{"formula": "ScAg6Al6", "sg": "Immm", "xc": "r²SCAN", "Sc-3d N(EF) per eV per Sc atom": 0.87, "Ag-4d N(EF) per eV per Ag atom": 0.049, "Al-3p N(EF) per eV per Al atom": 0.22}
{"formula": "C1 La2 Sn1 Y1", "sg": "P4/mmm, no. 123", "xc": "r²SCAN", "ρλ product along the least favorable axis [×10⁻¹⁶ Ω m²]": 24.8}